formula, symmetry, functional, calculated E_g (direct) [eV]
Mg2Ge2As3P, #5, HSE, 1.83